With r²SCAN, we obtain for Sb on Si's site next to interstitial N in diamond cubic Si (Fd-3m) (charge 0, Cs symmetry, local vibrational mode: the 3rd highest of 3, mostly of atoms other than the defect's N) an ω_harm of 574 1/cm, a harmonic frequency calculated in the 64-atom host supercell with one k-point of 577 1/cm, a harmonic vibrational frequency with the defect's ¹⁴N replaced by ¹⁵N of 572 1/cm and a harmonic LVM frequency ω with one ³⁰Si instead of ²⁸Si at a distance of 1.79 Å from the defect N atom of 565 1/cm.
With PBEsol at r2SCAN's lattice, we obtain for the complex formed by a H interstitial and Al substituting for Ga in GaN (charge +1, Cs symmetry, local vibrational mode: the highest of 6, mainly a stretch of N-H) an ω_harm of 3441 1/cm.
Calculations on the band of the bend of OH bonded to Hf and Si (mixed with the bend of OH bonded to Si; motion of the slab's own bonds; the higher in wavenumber of 2 such; 2 modes per cell) at the reacting site before the step Hf-O-H* + ZrCl4 → Hf-O-ZrCl3* + HCl (earlier: HfCl4 binds at O-H and loses Cl as HCl, then H2O replaces the grafted group's Cl with OH, releasing HCl (three times)) on α-cristobalite SiO₂(101) with a single-silanol density of 4.9 nm⁻² (in-plane cell area of 1.6 nm²) with GGA-PBEsol (remark: such values missed their lab check in r2SCAN+rVV10) yield a harmonic freq. (intensity-weighted avg.) of 974 1/cm.
With r2SCAN+rVV10, we obtain for the band of the umbrella of CH3 bonded to C (one mode per cell) at the reacting site after the step N-H* + Si(nPr)Cl3 → N-Si(nPr)Cl2* + HCl on β-Si₃N₄(0001) functionalized with NH₂ at 6.0/nm² and NH at 6.0/nm² (in-plane cell area of 1.5 nm²) (remark: such values missed their lab check in r2SCAN+rVV10; the product may have lower forms) a harmonic vibrational wavenumber ν̃ of 1387 1/cm.
With r2SCAN+rVV10, we obtain for the band of the O-H stretch of hydrogen-bonded OH bonded to two Hf (the lower in wavenumber of 2 such; one mode per cell) at the reacting site after the step O-H* + SiMe3(NMe2) → O-SiMe3* + HNMe2 on hydroxylated (001) face of monoclinic-phase HfO₂ with bridge-bonded OH at an areal density of 7.6 nm⁻² (in-plane cell area of 1.1 nm²) (remark: such values missed their lab check in r2SCAN+rVV10; the product may have lower forms) a harmonic vibrational wavenumber ν̃ of 3264 1/cm and a harmonic band position after H → D exchange of 2378 1/cm.
With HSE06 at r2SCAN's lattice, we obtain for N on O's site next to a vacancy of Sc in cubic Sc2O3 (Ia-3) (charge +2, C1 symmetry, local vibrational mode: the 3rd highest of 3) (remark: its lab check passed, but had no case like this) an ω_harm of 845 1/cm.
With r²SCAN, we obtain for the complex formed by a H interstitial and Si substituting for Ga in CuAu-I ordered In₀.₅Ga₀.₅As (#115) (In and Ga in alternate (001) planes (the real alloy is mostly random), charge 0, Cs symmetry, local vibrational mode: the 4th highest of 5) an ω_harm of 379 1/cm and an ω_harm (defect ²⁸Si → ³⁰Si) of 368 1/cm.
With r2SCAN+rVV10, we obtain for the band of the Ge-H stretch of GeH bonded to three Ge (one mode per cell) at the reacting site before the step Ge-H* + HfCl4 → Ge-HfCl3* + HCl on H-passivated Ge(111) surface with one H bonded to each top-layer Ge (in-plane cell area of 1.2 nm²) a harmonic vibrational wavenumber ν̃ of 2042 1/cm, a Morse-corrected vibrational frequency of 1960 1/cm and a harmonic band position after H → D exchange of 1454 1/cm.